Relaxed structures from a DFT study of Co substituting for Ti at the coincidence interface of C54 TiSi2(001) with Ti-terminated TiN(111)

They can include metastable forms and reference structures, such as a clean host or a free molecule. Learned potentials proposed many of the starting structures, and made any amorphous part.

A slab (N57Si84Ti118, net moment 9.1 μB), relaxed in r2SCAN with the first 59 atoms held:
259
Lattice="11.873 4.1324 0 2.3153 12.3972 0 0 0 33.44" pbc="T T F"
N 5.993 2.881 12.629
N 10.833 10.036 12.637
N 9.554 12.662 12.638
N 11.152 15.067 12.637
N 1.489 0.721 12.671
N 3.136 3.07 12.661
N 10.489 5.062 12.72
N 7.623 5.269 12.656
N 4.684 5.479 12.679
N 1.853 5.725 12.714
N 12.097 7.457 12.729
N 9.222 7.666 12.7
N 6.315 7.886 12.724
N 3.45 8.088 12.681
N 7.937 10.29 12.687
N 5.061 10.464 12.736
N 2.166 10.709 12.698
N 12.441 12.46 12.67
N 6.671 12.865 12.661
Ti 6.109 4.567 13.722
Ti 10.93 11.698 13.731
Ti 4.564 2.109 13.843
Ti 7.717 6.919 13.849
Ti 9.324 9.356 13.83
Ti 5.141 12.143 13.834
Ti 1.655 2.391 13.873
Ti 8.968 4.285 13.901
Ti 3.227 4.673 13.916
Ti 4.81 7.104 13.888
Ti 1.941 7.447 13.91
Ti 12.232 9.164 13.885
Ti 3.497 9.743 13.884
Ti 8.077 11.992 13.892
Ti 2.341 12.381 13.874
Ti 12.467 14.15 13.855
Ti 9.672 14.332 13.866
Ti 10.572 6.721 13.986
Ti 6.492 9.552 13.988
Si 6.182 6.657 16.047
Si 10.833 9.557 16.049
Si 13.532 13.508 16.039
Si 8.488 13.602 16.032
Si 1.203 1.204 16.094
Si 3.486 2.709 16.054
Si 8.522 5.519 16.061
Si 8.543 10.79 16.062
Si 3.856 11.013 16.078
Si 10.798 15.091 16.07
Ti 6.071 3.892 16.218
Si 3.765 5.577 16.19
Si 1.316 6.602 16.196
Ti 10.915 12.4 16.217
Ti 1.279 3.96 16.28
Ti 10.782 3.991 16.3
Ti 3.899 8.213 16.301
Ti 8.494 8.15 16.286
Ti 6.212 12.269 16.264
Si 6.184 9.599 16.443
Si 10.831 6.714 16.457
Ti 4.488 2.155 6.504
Ti 1.608 2.373 6.511
Ti 8.991 4.333 6.507
Ti 6.106 4.551 6.503
Ti 3.222 4.767 6.507
Ti 10.603 6.722 6.513
Ti 7.722 6.941 6.51
Ti 4.84 7.161 6.512
Ti 1.958 7.377 6.51
Ti 12.215 9.114 6.511
Ti 9.335 9.328 6.511
Ti 6.455 9.548 6.514
Ti 3.575 9.77 6.515
Ti 10.95 11.723 6.502
Ti 8.069 11.939 6.505
Ti 5.189 12.158 6.512
Ti 2.312 12.38 6.511
Ti 12.569 14.12 6.505
Ti 9.687 14.336 6.499
N 2.988 1.429 7.669
N 7.487 3.607 7.662
N 4.602 3.824 7.663
N 1.723 4.041 7.671
N 11.983 5.781 7.675
N 9.105 5.998 7.674
N 6.219 6.217 7.67
N 3.337 6.436 7.67
N 10.717 8.386 7.674
N 7.835 8.604 7.674
N 4.955 8.823 7.676
N 2.077 9.044 7.673
N 12.332 10.782 7.669
N 9.449 10.995 7.667
N 6.569 11.213 7.671
N 3.691 11.435 7.677
N 11.066 13.393 7.661
N 8.183 13.608 7.662
N 12.685 15.787 7.67
Ti 1.488 0.704 8.904
Ti 5.984 2.88 8.884
Ti 3.102 3.097 8.897
Ti 10.485 5.057 8.91
Ti 7.602 5.276 8.893
Ti 4.717 5.49 8.892
Ti 1.841 5.707 8.904
Ti 12.099 7.447 8.909
Ti 9.216 7.665 8.908
Ti 6.334 7.882 8.91
Ti 3.455 8.1 8.91
Ti 10.832 10.054 8.895
Ti 7.947 10.27 8.903
Ti 5.069 10.488 8.909
Ti 2.19 10.711 8.903
Ti 12.447 12.45 8.89
Ti 9.564 12.664 8.885
Ti 6.682 12.879 8.895
Ti 11.183 15.062 8.893
N 4.486 2.15 10.164
N 1.604 2.374 10.187
N 8.989 4.336 10.173
N 6.1 4.553 10.16
N 3.214 4.766 10.177
N 10.604 6.72 10.19
N 7.723 6.94 10.186
N 4.831 7.16 10.185
N 1.955 7.378 10.178
N 12.216 9.111 10.184
N 9.33 9.321 10.183
N 6.448 9.542 10.195
N 3.571 9.765 10.191
N 10.947 11.72 10.165
N 8.058 11.936 10.171
N 5.184 12.152 10.183
N 12.565 14.125 10.173
N 9.678 14.332 10.156
N 14.18 16.515 10.19
Ti 7.493 3.609 11.426
Ti 4.593 3.826 11.432
Ti 6.208 6.224 11.443
Ti 12.336 10.777 11.444
Ti 9.438 10.984 11.431
Ti 11.062 13.397 11.428
Ti 8.186 13.605 11.437
Ti 2.983 1.427 11.451
Ti 1.724 4.044 11.482
Ti 11.985 5.788 11.489
Ti 9.107 5.997 11.475
Ti 3.337 6.426 11.472
Ti 10.722 8.378 11.472
Ti 7.82 8.6 11.484
Ti 4.952 8.828 11.498
Ti 2.057 9.044 11.457
Ti 6.563 11.204 11.478
Ti 3.681 11.435 11.461
Ti 12.684 15.79 11.473
Ti 4.929 1.938 18.238
Ti 12.069 14.344 18.239
Si 2.588 3.35 18.336
Si 7.367 3.341 18.296
Si 4.872 4.685 18.306
Ti 7.311 6.074 18.32
Si 2.542 8.8 18.338
Ti 9.695 10.21 18.315
Si 2.579 11.589 18.327
Si 12.121 11.605 18.307
Si 9.619 12.95 18.293
Si 4.853 12.96 18.306
Si 9.637 4.72 18.384
Ti 2.559 6.074 18.386
Ti 12.088 6.053 18.426
Si 4.994 7.46 18.403
Si 9.684 7.47 18.429
Si 7.316 8.816 18.422
Si 12.01 8.814 18.392
Ti 4.904 10.231 18.41
Si 7.358 11.561 18.362
Si 4.992 3.317 20.439
Si 12.002 12.968 20.443
Si 0.162 0.519 20.519
Ti 2.576 1.94 20.478
Si 2.537 4.677 20.486
Si 7.273 4.661 20.469
Ti 4.94 6.049 20.491
Ti 9.692 6.062 20.527
Si 7.336 7.448 20.505
Si 2.586 7.472 20.486
Si 12.087 7.476 20.507
Si 4.907 8.809 20.505
Si 9.657 8.839 20.506
Ti 2.545 10.207 20.484
Ti 7.302 10.223 20.519
Ti 12.056 10.234 20.485
Si 4.96 11.632 20.511
Si 9.723 11.626 20.463
Si 7.239 12.96 20.453
Ti 9.654 14.34 20.453
Si 12.067 15.718 20.461
Si 1.352 2.609 22.595
Si 6.104 2.622 22.589
Ti 3.759 3.997 22.599
Ti 8.517 4.003 22.602
Si 1.403 5.391 22.585
Si 6.169 5.388 22.622
Si 3.719 6.761 22.587
Si 8.467 6.75 22.612
Ti 6.122 8.143 22.628
Ti 10.872 8.141 22.628
Si 3.77 9.541 22.596
Si 8.526 9.534 22.609
Si 10.826 10.896 22.619
Ti 3.72 12.273 22.636
Ti 8.476 12.281 22.597
Ti 13.236 12.287 22.6
Si 6.13 13.658 22.621
Si 10.889 13.661 22.59
Si 13.181 15.023 22.625
Si 10.926 5.385 22.655
Si 6.068 10.898 22.65
Si 1.367 1.286 24.742
Si 3.695 2.642 24.748
Ti 1.36 4.001 24.717
Si 3.76 5.421 24.717
Si 8.485 5.414 24.731
Si 1.362 6.729 24.717
Ti 3.76 8.149 24.719
Ti 8.497 8.143 24.73
Si 3.753 10.866 24.743
Si 8.509 10.871 24.728
Si 8.488 13.669 24.727
Si 10.82 15.011 24.73
Ti 6.121 3.995 24.793
Ti 10.889 3.997 24.84
Si 6.064 6.751 24.766
Si 10.806 6.764 24.777
Si 6.188 9.52 24.776
Si 10.93 9.533 24.765
Ti 6.104 12.287 24.838
Ti 10.873 12.288 24.793
Si 13.299 13.641 24.751
Ti 4.909 1.948 26.829
Si 4.77 4.713 26.837
Si 12.226 11.568 26.837
Ti 12.083 14.333 26.831
Si 7.492 3.243 26.883
Si 2.526 3.365 26.914
Si 9.501 4.815 26.867
Ti 2.562 6.076 26.897
Ti 7.237 6.056 26.888
Ti 11.988 6.06 26.881
Si 4.908 7.522 26.903
Si 9.62 7.526 26.939
Si 2.593 8.788 26.915
Si 7.373 8.758 26.939
Si 12.088 8.764 26.902
Ti 5.006 10.226 26.88
Ti 9.757 10.228 26.885
Si 2.731 11.459 26.88
Si 7.492 11.469 26.866
Si 9.499 13.04 26.88
Si 4.706 13.09 26.879

A slab (CoN57Si84Ti117, net moment 6.2 μB), relaxed in r2SCAN with the first 59 atoms held:
259
Lattice="11.873 4.1324 0 2.3153 12.3972 0 0 0 33.44" pbc="T T F"
N 5.993 2.881 12.629
N 10.833 10.036 12.637
N 9.554 12.662 12.638
N 11.152 15.067 12.637
N 1.489 0.721 12.671
N 3.136 3.07 12.661
N 10.489 5.062 12.72
N 7.623 5.269 12.656
N 4.684 5.479 12.679
N 1.853 5.725 12.714
N 12.097 7.457 12.729
N 9.222 7.666 12.7
N 6.315 7.886 12.724
N 3.45 8.088 12.681
N 7.937 10.29 12.687
N 5.061 10.464 12.736
N 2.166 10.709 12.698
N 12.441 12.46 12.67
N 6.671 12.865 12.661
Ti 6.109 4.567 13.722
Ti 10.93 11.698 13.731
Ti 4.564 2.109 13.843
Ti 7.717 6.919 13.849
Ti 9.324 9.356 13.83
Ti 5.141 12.143 13.834
Ti 1.655 2.391 13.873
Ti 8.968 4.285 13.901
Ti 3.227 4.673 13.916
Ti 4.81 7.104 13.888
Ti 1.941 7.447 13.91
Ti 12.232 9.164 13.885
Ti 3.497 9.743 13.884
Ti 8.077 11.992 13.892
Ti 2.341 12.381 13.874
Ti 12.467 14.15 13.855
Ti 9.672 14.332 13.866
Ti 10.572 6.721 13.986
Ti 6.492 9.552 13.988
Si 6.182 6.657 16.047
Si 10.833 9.557 16.049
Si 13.532 13.508 16.039
Si 8.488 13.602 16.032
Si 1.203 1.204 16.094
Si 3.486 2.709 16.054
Si 8.522 5.519 16.061
Si 8.543 10.79 16.062
Si 3.856 11.013 16.078
Si 10.798 15.091 16.07
Ti 6.071 3.892 16.218
Si 3.765 5.577 16.19
Si 1.316 6.602 16.196
Ti 10.915 12.4 16.217
Ti 1.279 3.96 16.28
Ti 10.782 3.991 16.3
Ti 3.899 8.213 16.301
Ti 8.494 8.15 16.286
Ti 6.212 12.269 16.264
Si 6.184 9.599 16.443
Si 10.831 6.714 16.457
Co 10.84 10.053 4.677
Ti 4.49 2.152 6.503
Ti 1.606 2.376 6.51
Ti 8.991 4.337 6.505
Ti 6.106 4.551 6.5
Ti 3.218 4.767 6.505
Ti 10.604 6.742 6.5
Ti 7.724 6.944 6.508
Ti 4.837 7.16 6.511
Ti 1.94 7.368 6.496
Ti 12.197 9.126 6.512
Ti 9.355 9.338 6.511
Ti 6.458 9.549 6.513
Ti 3.573 9.769 6.513
Ti 10.949 11.701 6.504
Ti 8.086 11.927 6.492
Ti 5.19 12.157 6.51
Ti 2.312 12.382 6.509
Ti 12.567 14.116 6.504
Ti 9.689 14.332 6.497
N 2.989 1.429 7.666
N 7.488 3.607 7.658
N 4.602 3.823 7.659
N 1.732 4.034 7.675
N 11.98 5.783 7.67
N 9.109 6.001 7.668
N 6.219 6.218 7.666
N 3.333 6.438 7.665
N 10.717 8.386 7.694
N 7.825 8.599 7.678
N 4.954 8.823 7.673
N 2.076 9.04 7.666
N 12.333 10.782 7.689
N 9.448 10.995 7.687
N 6.572 11.214 7.665
N 3.691 11.435 7.674
N 11.067 13.405 7.665
N 8.184 13.603 7.657
N 12.685 15.788 7.666
Ti 1.489 0.704 8.901
Ti 5.987 2.88 8.881
Ti 3.107 3.093 8.897
Ti 10.485 5.06 8.907
Ti 7.601 5.279 8.89
Ti 4.716 5.488 8.89
Ti 1.846 5.702 8.906
Ti 12.105 7.444 8.911
Ti 9.21 7.664 8.909
Ti 6.328 7.879 8.909
Ti 3.452 8.099 8.907
Ti 10.832 10.054 8.913
Ti 7.941 10.266 8.905
Ti 5.069 10.487 8.906
Ti 2.189 10.712 8.9
Ti 12.446 12.457 8.892
Ti 9.567 12.671 8.886
Ti 6.684 12.877 8.892
Ti 11.184 15.069 8.892
N 4.489 2.148 10.163
N 1.606 2.373 10.187
N 8.989 4.34 10.173
N 6.1 4.553 10.158
N 3.216 4.764 10.177
N 10.604 6.721 10.188
N 7.72 6.939 10.186
N 4.828 7.159 10.184
N 1.954 7.378 10.177
N 12.219 9.108 10.19
N 9.327 9.319 10.189
N 6.446 9.541 10.194
N 3.57 9.765 10.188
N 10.947 11.724 10.171
N 8.059 11.936 10.169
N 5.184 12.152 10.18
N 12.566 14.128 10.172
N 9.678 14.335 10.156
N 14.18 16.515 10.187
Ti 7.493 3.609 11.425
Ti 4.593 3.826 11.431
Ti 6.207 6.224 11.442
Ti 12.337 10.778 11.444
Ti 9.437 10.984 11.431
Ti 11.062 13.397 11.429
Ti 8.185 13.605 11.436
Ti 2.983 1.427 11.45
Ti 1.725 4.044 11.482
Ti 11.985 5.787 11.488
Ti 9.107 5.996 11.474
Ti 3.337 6.427 11.471
Ti 10.722 8.377 11.473
Ti 7.819 8.6 11.484
Ti 4.952 8.828 11.497
Ti 2.057 9.044 11.457
Ti 6.563 11.204 11.477
Ti 3.681 11.436 11.46
Ti 12.684 15.79 11.473
Ti 4.931 1.944 18.237
Ti 12.067 14.338 18.238
Si 7.367 3.347 18.289
Si 2.597 3.365 18.343
Si 4.873 4.692 18.314
Ti 7.313 6.076 18.316
Si 2.533 8.783 18.346
Ti 9.692 10.207 18.311
Si 2.574 11.586 18.325
Si 12.12 11.598 18.314
Si 9.62 12.942 18.285
Si 4.859 12.963 18.304
Si 9.643 4.724 18.381
Ti 2.559 6.074 18.396
Ti 12.095 6.056 18.423
Si 4.994 7.457 18.407
Si 9.687 7.473 18.428
Si 7.313 8.812 18.421
Si 12.011 8.816 18.396
Ti 4.897 10.227 18.407
Si 7.352 11.556 18.359
Si 4.979 3.329 20.443
Si 7.249 12.959 20.433
Si 12.016 12.954 20.448
Ti 9.654 14.34 20.427
Si 12.058 15.717 20.442
Si 0.167 0.52 20.505
Ti 2.569 1.945 20.477
Si 2.525 4.68 20.53
Si 7.268 4.666 20.461
Ti 4.924 6.061 20.505
Ti 9.682 6.071 20.522
Si 7.336 7.448 20.511
Si 2.599 7.468 20.53
Si 12.102 7.478 20.513
Si 4.894 8.806 20.511
Si 9.658 8.838 20.511
Ti 2.554 10.201 20.484
Ti 7.313 10.212 20.515
Ti 12.072 10.221 20.498
Si 4.955 11.629 20.496
Si 9.729 11.619 20.454
Si 1.378 2.635 22.643
Si 6.122 2.609 22.558
Ti 3.788 4.033 22.646
Ti 8.519 4.014 22.591
Si 6.163 5.405 22.588
Si 10.936 5.406 22.598
Si 8.47 6.764 22.646
Ti 6.107 8.134 22.63
Ti 10.889 8.148 22.63
Si 3.745 9.512 22.645
Si 8.524 9.519 22.643
Si 6.059 10.875 22.593
Si 10.832 10.877 22.584
Ti 13.207 12.249 22.647
Ti 3.72 12.272 22.622
Ti 8.475 12.269 22.585
Si 6.121 13.649 22.57
Si 10.872 13.672 22.559
Si 13.191 15.03 22.575
Si 1.436 5.416 22.678
Si 3.686 6.734 22.68
Si 3.838 2.575 24.705
Ti 6.144 4.003 24.688
Ti 10.9 4.03 24.713
Si 6.128 6.716 24.722
Si 10.895 6.739 24.733
Si 6.1 9.543 24.733
Si 10.866 9.566 24.72
Si 8.427 10.9 24.748
Ti 6.095 12.251 24.71
Ti 10.852 12.277 24.687
Si 8.531 13.66 24.727
Si 13.158 13.705 24.707
Si 10.781 15.018 24.73
Si 1.472 1.255 24.757
Ti 1.377 3.985 24.843
Si 8.568 5.383 24.752
Ti 8.497 8.142 24.829
Ti 3.745 8.164 24.846
Si 3.651 10.893 24.758
Si 3.678 5.41 24.975
Si 1.443 6.738 24.976
Si 2.846 3.15 26.803
Si 5.175 7.349 26.842
Si 11.82 8.934 26.841
Si 2.276 8.999 26.805
Si 9.662 12.879 26.848
Ti 5.039 1.896 26.892
Si 7.332 3.401 26.85
Si 5.072 4.613 26.94
Si 9.736 4.674 26.901
Ti 7.393 6.115 26.863
Ti 12.188 6.133 26.852
Si 9.872 7.318 26.873
Si 7.123 8.964 26.872
Ti 4.809 10.151 26.851
Ti 9.601 10.167 26.861
Si 7.258 11.607 26.898
Si 2.502 11.683 26.914
Si 11.924 11.667 26.942
Si 4.94 12.865 26.912
Ti 11.957 14.384 26.894

A slab (CoN57Si84Ti117, net moment 9.9 μB), relaxed in r2SCAN with the first 59 atoms held:
259
Lattice="11.873 4.1324 0 2.3153 12.3972 0 0 0 33.44" pbc="T T F"
N 5.993 2.881 12.629
N 10.833 10.036 12.637
N 9.554 12.662 12.638
N 11.152 15.067 12.637
N 1.489 0.721 12.671
N 3.136 3.07 12.661
N 10.489 5.062 12.72
N 7.623 5.269 12.656
N 4.684 5.479 12.679
N 1.853 5.725 12.714
N 12.097 7.457 12.729
N 9.222 7.666 12.7
N 6.315 7.886 12.724
N 3.45 8.088 12.681
N 7.937 10.29 12.687
N 5.061 10.464 12.736
N 2.166 10.709 12.698
N 12.441 12.46 12.67
N 6.671 12.865 12.661
Ti 6.109 4.567 13.722
Ti 10.93 11.698 13.731
Ti 4.564 2.109 13.843
Ti 7.717 6.919 13.849
Ti 9.324 9.356 13.83
Ti 5.141 12.143 13.834
Ti 1.655 2.391 13.873
Ti 8.968 4.285 13.901
Ti 3.227 4.673 13.916
Ti 4.81 7.104 13.888
Ti 1.941 7.447 13.91
Ti 12.232 9.164 13.885
Ti 3.497 9.743 13.884
Ti 8.077 11.992 13.892
Ti 2.341 12.381 13.874
Ti 12.467 14.15 13.855
Ti 9.672 14.332 13.866
Ti 10.572 6.721 13.986
Ti 6.492 9.552 13.988
Si 6.182 6.657 16.047
Si 10.833 9.557 16.049
Si 13.532 13.508 16.039
Si 8.488 13.602 16.032
Si 1.203 1.204 16.094
Si 3.486 2.709 16.054
Si 8.522 5.519 16.061
Si 8.543 10.79 16.062
Si 3.856 11.013 16.078
Si 10.798 15.091 16.07
Ti 6.071 3.892 16.218
Si 3.765 5.577 16.19
Si 1.316 6.602 16.196
Ti 10.915 12.4 16.217
Ti 1.279 3.96 16.28
Ti 10.782 3.991 16.3
Ti 3.899 8.213 16.301
Ti 8.494 8.15 16.286
Ti 6.212 12.269 16.264
Si 6.184 9.599 16.443
Si 10.831 6.714 16.457
Ti 4.488 2.155 6.504
Ti 1.608 2.373 6.511
Ti 8.991 4.333 6.507
Ti 6.106 4.551 6.503
Ti 3.222 4.767 6.507
Ti 10.603 6.722 6.513
Ti 7.722 6.941 6.51
Ti 4.84 7.161 6.512
Ti 1.958 7.377 6.51
Ti 12.215 9.114 6.511
Ti 9.335 9.328 6.511
Ti 6.455 9.548 6.514
Ti 3.575 9.77 6.515
Ti 10.951 11.723 6.502
Ti 8.069 11.939 6.505
Ti 5.189 12.158 6.512
Ti 2.312 12.38 6.511
Ti 12.569 14.12 6.505
Ti 9.687 14.336 6.499
N 2.988 1.429 7.669
N 7.487 3.607 7.662
N 4.602 3.824 7.663
N 1.723 4.041 7.671
N 11.983 5.781 7.675
N 9.105 5.998 7.674
N 6.219 6.217 7.67
N 3.337 6.436 7.67
N 10.717 8.386 7.674
N 7.835 8.604 7.674
N 4.955 8.823 7.676
N 2.077 9.044 7.672
N 12.332 10.782 7.669
N 9.449 10.995 7.667
N 6.569 11.213 7.671
N 3.691 11.435 7.677
N 11.066 13.393 7.661
N 8.183 13.608 7.662
N 12.685 15.787 7.67
Ti 1.488 0.704 8.904
Ti 5.984 2.88 8.884
Ti 3.102 3.097 8.897
Ti 10.485 5.057 8.91
Ti 7.602 5.276 8.893
Ti 4.717 5.49 8.892
Ti 1.841 5.707 8.904
Ti 12.099 7.447 8.909
Ti 9.216 7.665 8.908
Ti 6.334 7.882 8.91
Ti 3.455 8.1 8.91
Ti 10.832 10.054 8.895
Ti 7.947 10.27 8.903
Ti 5.069 10.488 8.909
Ti 2.19 10.711 8.903
Ti 12.447 12.45 8.89
Ti 9.564 12.664 8.885
Ti 6.682 12.879 8.895
Ti 11.183 15.062 8.893
N 4.486 2.15 10.164
N 1.604 2.374 10.187
N 8.989 4.336 10.173
N 6.1 4.553 10.16
N 3.214 4.766 10.177
N 10.604 6.72 10.19
N 7.723 6.94 10.186
N 4.831 7.161 10.185
N 1.955 7.378 10.178
N 12.216 9.111 10.184
N 9.33 9.321 10.183
N 6.448 9.542 10.194
N 3.571 9.766 10.191
N 10.947 11.72 10.165
N 8.058 11.936 10.171
N 5.184 12.152 10.183
N 12.565 14.125 10.172
N 9.678 14.332 10.156
N 14.18 16.515 10.19
Ti 7.493 3.609 11.425
Ti 4.593 3.826 11.432
Ti 6.208 6.224 11.443
Ti 12.336 10.777 11.444
Ti 9.438 10.984 11.431
Ti 11.062 13.397 11.429
Ti 8.186 13.605 11.437
Ti 2.983 1.428 11.451
Ti 1.724 4.044 11.482
Ti 11.985 5.787 11.489
Ti 9.107 5.997 11.475
Ti 3.337 6.426 11.472
Ti 10.722 8.378 11.473
Ti 7.82 8.6 11.484
Ti 4.952 8.828 11.498
Ti 2.057 9.044 11.457
Ti 6.563 11.204 11.478
Ti 3.681 11.436 11.461
Ti 12.684 15.79 11.473
Ti 4.932 1.942 18.238
Ti 12.069 14.342 18.223
Si 7.367 3.348 18.289
Si 2.593 3.355 18.341
Si 4.871 4.688 18.315
Ti 7.312 6.079 18.32
Si 2.537 8.787 18.335
Ti 9.69 10.206 18.314
Si 2.576 11.589 18.321
Si 12.114 11.594 18.303
Si 9.621 12.945 18.285
Si 4.86 12.963 18.308
Si 9.642 4.731 18.375
Ti 2.557 6.069 18.39
Ti 12.094 6.056 18.426
Si 4.995 7.455 18.412
Si 9.688 7.476 18.432
Si 7.31 8.81 18.427
Si 12.007 8.81 18.396
Ti 4.897 10.226 18.411
Si 7.35 11.555 18.365
Si 4.985 3.322 20.445
Si 7.24 12.961 20.445
Si 12.011 12.966 20.408
Ti 9.642 14.345 20.431
Si 12.055 15.717 20.421
Si 0.169 0.518 20.508
Ti 2.565 1.946 20.484
Si 2.529 4.677 20.513
Si 7.259 4.669 20.466
Ti 4.935 6.051 20.512
Ti 9.678 6.071 20.525
Si 7.341 7.448 20.527
Si 2.604 7.461 20.496
Si 12.095 7.477 20.522
Si 4.908 8.803 20.518
Si 9.651 8.838 20.523
Ti 2.56 10.197 20.47
Ti 7.313 10.211 20.526
Ti 12.069 10.225 20.488
Si 4.958 11.629 20.505
Si 9.718 11.621 20.453
Si 10.878 13.653 22.526
Si 13.181 15.033 22.545
Si 6.118 2.625 22.608
Ti 3.772 4.011 22.621
Ti 8.538 4.025 22.565
Si 1.412 5.394 22.645
Si 6.178 5.382 22.631
Si 10.939 5.418 22.596
Si 3.708 6.765 22.636
Ti 6.115 8.129 22.647
Ti 10.874 8.141 22.644
Si 3.757 9.519 22.645
Si 6.056 10.876 22.61
Si 10.814 10.864 22.569
Ti 3.72 12.278 22.633
Ti 8.47 12.268 22.592
Ti 13.208 12.263 22.568
Si 6.13 13.67 22.584
Si 1.367 2.628 22.666
Si 8.464 6.752 22.668
Si 8.512 9.517 22.677
Si 13.277 13.685 24.639
Si 10.787 14.989 24.63
Si 3.795 2.607 24.742
Ti 10.93 4.015 24.675
Si 10.841 9.559 24.747
Ti 6.094 12.278 24.714
Ti 10.823 12.268 24.652
Si 8.545 13.645 24.74
Si 1.462 1.25 24.793
Ti 6.168 4.003 24.826
Si 8.588 5.339 24.762
Si 3.748 5.399 24.76
Si 6.133 6.735 24.773
Si 10.901 6.725 24.76
Si 1.295 6.808 24.752
Ti 3.708 8.134 24.84
Si 6.084 9.544 24.766
Si 3.652 10.895 24.773
Si 8.408 10.911 24.775
Ti 1.387 4.021 24.857
Ti 8.49 8.131 24.873
Co 12.028 14.338 26.379
Ti 2.494 6.178 26.844
Ti 5.102 1.941 26.862
Si 2.766 3.127 26.888
Si 7.611 3.197 26.872
Si 9.729 4.395 26.95
Si 4.737 4.775 26.904
Ti 12.072 5.921 26.898
Ti 7.392 5.964 26.853
Si 5.139 7.345 26.914
Si 9.92 7.38 26.891
Si 2.252 8.939 26.878
Si 7.104 8.994 26.907
Si 11.87 8.987 26.879
Ti 4.779 10.202 26.887
Ti 9.663 10.355 26.882
Si 2.269 11.417 26.945
Si 7.183 11.633 26.943
Si 12.006 11.867 26.935
Si 9.914 13.115 26.921
Si 5.018 12.903 26.96
